Simulation summary

a-InGaZnO4 (cooling rate 3 K/ps), In atom (bonded to 5 O and 1 H; to 5 O without the defect; 1.95 Å from the defect) at interstitial H (charge -1; as H on metal; nearest metals Zn at 1.7 Å, In at 2.0 Å, Ga at 2.4 Å, Zn at 3.0 Å and Ga at 3.1 Å) by HSE06 on r²SCAN geometries (remark: such values missed their lab check, which had only other elements; a learned potential made the glass; usually not the lowest form at this charge; the sign means little, as η is near 1) -> ¹¹⁵In quadrupolar coupling constant C_Q 235 MHz
amorphous oxide with a metal composition of In:Ga:Zn = 2:1:2, In atom (with a share of the trapped electrons; neighbours O at 2.16, 2.26, 2.28, 2.34 and 2.65 Å; nearest metal Ga at 2.59 Å; 4.85 Å from the defect) at interstitial H (charge -1; as a hydroxyl; nearest metals Zn at 2.3 Å, Ga at 2.5 Å, Ga at 2.5 Å, Zn at 2.6 Å and Zn at 2.8 Å) by LAK on r²SCAN geometries (remark: such values missed their lab check, which had only other elements; a learned potential made the glass; metals trap two of the electrons, and in HSE06 such forms are almost never as stable as charge +1; the sign means little, as η is near 1) -> ¹¹⁵In quadrupolar coupling constant C_Q 276 MHz, asymmetry ηQ of the quadrupole coupling tensor 0.96
In-Ga-O in the amorphous phase (In:Ga at. ratio 1:1), In atom (bonded to 6 O; 3.05 Å from the defect) at interstitial H (charge -1; as a hydroxyl; nearest metals In at 2.4 Å, In at 2.5 Å, Ga at 2.8 Å, In at 2.9 Å and In at 3.0 Å) by r2SCAN meta-GGA (remark: such values missed their lab check, which had only other elements; a learned potential made the glass; it may ionize in a larger cell; metals trap two of the electrons, and in HSE06 such forms are almost never as stable as charge +1; includes a lasting rearrangement of the glass) -> ¹¹⁵In quadrupolar coupling constant C_Q -172 MHz, asymmetry ηQ of the quadrupole coupling tensor 0.73
amorphous oxide with a metal composition of In:Ga:Zn = 2:1:1, In atom (bonded to 6 O; to 5 O without the defect; 3.72 Å from the defect) at an O vacancy (charge +2; the missing O was bonded to 1 In, 1 Ga and 1 Zn; nearest metals Ga at 2.1 Å, Zn at 2.1 Å, In at 2.3 Å, In at 3.7 Å and In at 3.8 Å) by LAK on r²SCAN geometries (remark: such values missed their lab check, which had only other elements; a learned potential made the glass) -> ¹¹⁵In quadrupolar coupling constant C_Q -233 MHz
amorphous In-Ga-Zn oxide (In:Ga:Zn = 3:1:2), In atom (bonded to 6 O at 2.11 to 2.33 Å), defect-free, quenched sample 3 by LAK on r²SCAN geometries (remark: such values missed their lab check, which had only other elements; a learned potential made the glass) -> ¹¹⁵In quadrupolar coupling constant C_Q -168 MHz
In-Ga-O in the amorphous phase (In:Ga at. ratio 3:1), In atom (bonded to 6 O; to 5 O without the defect; 3.92 Å from the defect) at interstitial H (charge -1; as H on metal; nearest metals Ga at 1.5 Å, In at 2.3 Å, In at 2.5 Å, In at 3.3 Å and Ga at 3.4 Å) by r2SCAN meta-GGA (remark: such values missed their lab check, which had only other elements; a learned potential made the glass; usually not the lowest form at this charge; includes a lasting rearrangement of the glass) -> ¹¹⁵In quadrupolar coupling constant C_Q -291 MHz, asymmetry ηQ of the quadrupole coupling tensor 0.39
amorphous oxide with a metal composition of In:Ga:Zn = 4:1:1, In atom (bonded to 5 O; to 4 O without the defect; 3.73 Å from the defect) at an O vacancy holding one H (charge +1; as H on metal; the missing O was bonded to 4 In; nearest metals In at 2.0 Å, In at 2.1 Å, In at 2.2 Å, In at 2.8 Å and In at 3.7 Å) by r2SCAN meta-GGA (remark: such values missed their lab check, which had only other elements; a learned potential made the glass) -> ¹¹⁵In quadrupolar coupling constant C_Q 208 MHz, asymmetry ηQ of the quadrupole coupling tensor 0.84
amorphous oxide with a metal composition of In:Ga:Zn = 4:2:3, In atom (with a share of the trapped electrons; neighbours O at 2.11, 2.13, 2.21 and 2.25 Å; nearest metal Zn at 2.74 Å; 2.8 Å from the defect) at interstitial H (charge -1; as a hydroxyl; nearest metals Zn at 2.3 Å, Ga at 2.5 Å, Zn at 2.6 Å, In at 2.8 Å and Zn at 2.9 Å) by r2SCAN meta-GGA (remark: such values missed their lab check, which had only other elements; a learned potential made the glass; it may ionize in a larger cell; metals trap two of the electrons, and in HSE06 such forms are almost never as stable as charge +1; includes a lasting rearrangement of the glass) -> ¹¹⁵In quadrupolar coupling constant C_Q -289 MHz, asymmetry ηQ of the quadrupole coupling tensor 0.49
amorphous oxide with a metal composition of In:Ga:Zn = 2:3:1, In atom (bonded to 6 O; 3.59 Å from the defect) at an O vacancy holding two H (charge +2; as one H on metal and a hydroxyl; the missing O was bonded to 1 In and 2 Ga; nearest metals Ga at 2.0 Å, In at 2.0 Å, Ga at 2.5 Å, Zn at 3.5 Å and Ga at 3.5 Å) by r2SCAN meta-GGA (remark: such values missed their lab check, which had only other elements; a learned potential made the glass; the sign means little, as η is near 1) -> ¹¹⁵In quadrupolar coupling constant C_Q -106 MHz, asymmetry ηQ of the quadrupole coupling tensor 0.96
amorphous oxide with a metal composition of In:Ga:Zn = 5:1:3, In atom (bonded to 6 O at 2.06 to 2.37 Å), quenched structure 3, no defects by r²SCAN with semicore states (remark: such values missed their lab check, which had only other elements; a learned potential made the glass) -> ¹¹⁵In quadrupolar coupling constant C_Q 262 MHz
amorphous In2O3 (a-In2O3), In atom (bonded to 6 O at 2.09 to 2.44 Å), quenched structure 4, no defects by LAK on r²SCAN geometries (remark: such values missed their lab check, which had only other elements; a learned potential made the glass) -> ¹¹⁵In quadrupolar coupling constant C_Q 232 MHz
amorphous oxide with a metal composition of In:Ga:Zn = 5:1:6, In atom (with a share of the trapped electrons; neighbours O at 2.16, 2.23 and 2.25 Å; nearest metal Zn at 2.83 Å; 2.78 Å from the defect) at interstitial H (charge -1; as a hydroxyl; nearest metals Zn at 2.4 Å, Ga at 2.5 Å, Zn at 2.6 Å, In at 2.8 Å and In at 3.0 Å) by LAK on r²SCAN geometries (remark: such values missed their lab check, which had only other elements; a learned potential made the glass; it may ionize in a larger cell; metals trap two of the electrons, and in HSE06 such forms are almost never as stable as charge +1) -> ¹¹⁵In quadrupolar coupling constant C_Q -275 MHz, asymmetry ηQ of the quadrupole coupling tensor 0.71
amorphous oxide with a metal composition of In:Ga:Zn = 10:1:1, In atom (bonded to 5 O at 2.07 to 2.31 Å), quenched structure 4, no defects by LAK on r²SCAN geometries (remark: such values missed their lab check, which had only other elements; a learned potential made the glass) -> ¹¹⁵In quadrupolar coupling constant C_Q -161 MHz
amorphous oxide with a metal composition of In:Ga:Zn = 2:2:1, In atom (bonded to 6 O; 3.01 Å from the defect) at interstitial H (charge -1; as H on metal; nearest metals Ga at 1.7 Å, Zn at 1.7 Å, In at 3.0 Å, Ga at 3.0 Å and In at 3.2 Å) by r2SCAN meta-GGA (remark: such values missed their lab check, which had only other elements; a learned potential made the glass; usually not the lowest form at this charge; includes a lasting rearrangement of the glass) -> ¹¹⁵In quadrupolar coupling constant C_Q -211 MHz, asymmetry ηQ of the quadrupole coupling tensor 0.40